rubidium magnesium gallium antimonide Rb2MgGaSb2 [Ibam, orthorhombic] / r2SCAN+rVV10 / real permittivity ε′ at 633 nm: 11 / imaginary permittivity ε″ at 633 nm: 12
La2Rh4AuSb3 [P-4m2] / r2SCAN / real permittivity ε′ at 633 nm: 3.2 / imaginary permittivity ε″ at 633 nm: 15
Mg7Ag2 intermetallic [P-3m1, trigonal] / r2SCAN / real permittivity ε′ at 633 nm: -30 / imaginary permittivity ε″ at 633 nm: 18
Ca3Pb intermetallic [Pm-3m, cubic] / r2SCAN / real permittivity ε′ at 633 nm: 9.8 / imaginary permittivity ε″ at 633 nm: 27
Ba5SrZn6 [Cmmm] / r2SCAN / real permittivity ε′ at 633 nm: -4.3 / imaginary permittivity ε″ at 633 nm: 13
Ca3Ga2GeSi [Imm2, orthorhombic] / r2SCAN / real permittivity ε′ at 633 nm: 13 / imaginary permittivity ε″ at 633 nm: 12
Y2RhPd intermetallic [P4/mmm, tetragonal] / r2SCAN / real permittivity ε′ at 633 nm: -4.8 / imaginary permittivity ε″ at 633 nm: 8.4
Sb3As2 [R-3m, rhombohedral] / r2SCAN+rVV10 / real permittivity ε′ at 633 nm: -44 / imaginary permittivity ε″ at 633 nm: 11
Zr4BN2 [Cmcm, orthorhombic] / r2SCAN / real permittivity ε′ at 633 nm: 0.11 / imaginary permittivity ε″ at 633 nm: 15
Ta3RuB7 [Cmcm] / r2SCAN / real permittivity ε′ at 633 nm: -5.8 / imaginary permittivity ε″ at 633 nm: 31
zirconium nickel carbide Zr4NiC3 [P63/mmc, hexagonal] / r2SCAN / real permittivity ε′ at 633 nm: -0.56 / imaginary permittivity ε″ at 633 nm: 24
Zn7GaAl4 intermetallic [P-3m1, trigonal] / r2SCAN / real permittivity ε′ at 633 nm: -35 / imaginary permittivity ε″ at 633 nm: 28
calcium rhodium copper antimonide Ca2Rh3CuSb4 [P-4m2, tetragonal] / r2SCAN / real permittivity ε′ at 633 nm: -4.3 / imaginary permittivity ε″ at 633 nm: 8.4
TiVCP [P63mc, hexagonal] / r2SCAN / real permittivity ε′ at 633 nm: 3.3 / imaginary permittivity ε″ at 633 nm: 21
quaternary Heusler VFeCoAl / r2SCAN / real permittivity ε′ at 633 nm: 16 / imaginary permittivity ε″ at 633 nm: 29
La5Sn2P2 [Cmce] / r2SCAN+rVV10 / real permittivity ε′ at 633 nm: 5.4 / imaginary permittivity ε″ at 633 nm: 13
Y3Ag2Zn7 intermetallic [R-3m, rhombohedral] / r2SCAN / real permittivity ε′ at 633 nm: -9.7 / imaginary permittivity ε″ at 633 nm: 7.9
Y2Rh3Al [R-3m] / r2SCAN / real permittivity ε′ at 633 nm: 0.96 / imaginary permittivity ε″ at 633 nm: 24
CaY2Bi2 [P4/mbm] / r2SCAN+rVV10 / real permittivity ε′ at 633 nm: 6.7 / imaginary permittivity ε″ at 633 nm: 12
Rh2Zn2Al7 intermetallic [C2/m, monoclinic] / r2SCAN / real permittivity ε′ at 633 nm: 0.83 / imaginary permittivity ε″ at 633 nm: 31
MgNb5Ru6 intermetallic [Immm, orthorhombic] / r2SCAN / real permittivity ε′ at 633 nm: 12 / imaginary permittivity ε″ at 633 nm: 34
Y2GaBi intermetallic [Cmcm, orthorhombic] / r2SCAN+rVV10 / real permittivity ε′ at 633 nm: 7.1 / imaginary permittivity ε″ at 633 nm: 16
HfZrNiIr intermetallic [F-43m, cubic] / r2SCAN / real permittivity ε′ at 633 nm: -1.9 / imaginary permittivity ε″ at 633 nm: 8.3
HfTiCr4 [F-43m] / r2SCAN / real permittivity ε′ at 633 nm: -9.3 / imaginary permittivity ε″ at 633 nm: 46
Ba2IrGa [R3m] / r2SCAN+rVV10 / real permittivity ε′ at 633 nm: -0.09 / imaginary permittivity ε″ at 633 nm: 11
Mg6Ga5 intermetallic [C2/m, monoclinic] / r2SCAN / real permittivity ε′ at 633 nm: -25 / imaginary permittivity ε″ at 633 nm: 27
yttrium palladium arsenide YPdAs [P63/mmc, hexagonal] / r2SCAN / real permittivity ε′ at 633 nm: 7.9 / imaginary permittivity ε″ at 633 nm: 19
CrGeON [P4/mmm, tetragonal] / r2SCAN / real permittivity ε′ at 633 nm: -2.4 / imaginary permittivity ε″ at 633 nm: 1.9
CaMg3Zn8 intermetallic [R3m, rhombohedral] / r2SCAN / real permittivity ε′ at 633 nm: -20 / imaginary permittivity ε″ at 633 nm: 27
W2Cr3Si [R-3m] / r2SCAN / real permittivity ε′ at 633 nm: 3.9 / imaginary permittivity ε″ at 633 nm: 27
MnCoRhZn intermetallic [F-43m, cubic] / r2SCAN / real permittivity ε′ at 633 nm: 1.4 / imaginary permittivity ε″ at 633 nm: 28
Pd6Zn5Al intermetallic [Immm, orthorhombic] / r2SCAN / real permittivity ε′ at 633 nm: -7.3 / imaginary permittivity ε″ at 633 nm: 8.4